Crystal	Symmetry	System	Method	Result
HgSn<sub>4</sub>PbSe<sub>6</sub>	P2/m	+2% biaxial strain in the (010) plane	DFT-r2SCAN	longest distance from Pb to its first shell of neighbours 3.119 Å; strain normal to the (010) plane -1.824 %
Pb<sub>3</sub>Mg<sub>2</sub>Se<sub>3</sub>S<sub>2</sub>	Imm2	+0.75% uniaxial strain along [100]	DFT-HSE06	longest distance from Pb to its first shell of neighbours 3.211 Å; mean transverse strain -0.208 %
PbSi<sub>5</sub>	Fmm2	-	DFT-r2SCAN	longest distance from Pb to its first shell of neighbours 2.694 Å
massicot (PbO)	-	-	r²SCAN+rVV10	longest distance from Pb to its first shell of neighbours 2.470 Å
Pb3ZnSSe3	Amm2	at 0.5 GPa	DFT-HSE06	longest distance from Pb to its first shell of neighbours 3.341 Å; change in volume -1.626 %
Pb<sub>5</sub>STe<sub>2</sub>Se<sub>2</sub>	Imm2	-	DFT-HSE06	longest distance from Pb to its first shell of neighbours 3.243 Å
SnPbGe4Si10	Amm2	+0.75% biaxial strain in the (010) plane	DFT-r2SCAN	longest distance from Pb to its first shell of neighbours 2.628 Å; strain normal to the (010) plane -0.334 %
Pb<sub>3</sub>Sn<sub>2</sub>Si<sub>3</sub>	Amm2	-	DFT-r2SCAN	longest distance from Pb to its first shell of neighbours 2.903 Å
Cd<sub>2</sub>PbK<sub>2</sub>Te<sub>4</sub>	C2/m	+2% uniaxial strain along [100]	DFT-HSE06	longest distance from Pb to its first shell of neighbours 3.852 Å; mean transverse strain -0.328 %
PbCsBr<sub>3</sub>	Cmcm	+2% uniaxial strain along [100]	DFT-HSE06	longest distance from Pb to its first shell of neighbours 3.086 Å; mean transverse strain -0.591 %
BaPbSn2O6	Pmm2	-1.5% biaxial strain in the (010) plane	DFT-r2SCAN	longest distance from Pb to its first shell of neighbours 2.616 Å; strain normal to the (010) plane 1.003 %
PbZrBaO<sub>5</sub>	C2/c	-0.5% biaxial strain in the (100) plane	DFT-HSE06	longest distance from Pb to its first shell of neighbours 2.042 Å; strain normal to the (100) plane 0.180 %
scrutinyite (PbO<sub>2</sub>)	-	-	DFT-r2SCAN	longest distance from Pb to its first shell of neighbours 2.240 Å
Cd<sub>2</sub>Pb<sub>4</sub>Te<sub>5</sub>Se	C2/m	-2% biaxial strain in the (001) plane	DFT-r2SCAN	longest distance from Pb to its first shell of neighbours 3.316 Å; strain normal to the (001) plane 2.044 %
Sn<sub>3</sub>Pb<sub>4</sub>S<sub>7</sub>	Imm2	-1.5% uniaxial strain along [100]	DFT-r2SCAN	longest distance from Pb to its first shell of neighbours 3.009 Å; mean transverse strain 0.458 %
Pb<sub>3</sub>STe<sub>2</sub>	Immm	-1.5% biaxial strain in the (010) plane	DFT-HSE06	longest distance from Pb to its first shell of neighbours 3.215 Å; strain normal to the (010) plane 0.245 %
ordered Sn<sub>0.5</sub>Ge<sub>0.5</sub>Pb<sub>3</sub>	Pmm2	at 1.5 GPa	DFT-r2SCAN	longest distance from Pb to its first shell of neighbours 2.954 Å; change in volume -3.984 %
cotunnite (PbCl2)	Pnma	-	DFT-r2SCAN	longest distance from Pb to its first shell of neighbours 3.136 Å
PbHgAg<sub>2</sub>S<sub>2</sub>Te<sub>2</sub>	C2	-1% uniaxial strain along [010]	DFT-r2SCAN	longest distance from Pb to its first shell of neighbours 2.895 Å; mean transverse strain 0.429 %
PbBaNCl	Pmm2	-	DFT-r2SCAN	longest distance from Pb to its first shell of neighbours 2.324 Å
Pb<sub>2</sub>Ta	Fddd	-	DFT-r2SCAN	longest distance from Pb to its first shell of neighbours 3.749 Å
Pb<sub>4</sub>H<sub>6</sub>Cl<sub>10</sub>Si<sub>4</sub>	P-1	-3.6% uniaxial strain along [100]	r²SCAN+D3(BJ)	longest distance from Pb to its first shell of neighbours 1.774 Å; mean transverse strain 0.512 %
monoclinic Pb3STeSe	C2/m	+1.2% equibiaxial strain in (100)	DFT-HSE06	longest distance from Pb to its first shell of neighbours 3.225 Å; strain normal to the (100) plane -1.255 %
Pb<sub>3</sub>Te<sub>2</sub>Br<sub>2</sub>	C2/m	-0.75% biaxial strain in the (001) plane	DFT-r2SCAN	longest distance from Pb to its first shell of neighbours 3.338 Å; strain normal to the (001) plane 0.265 %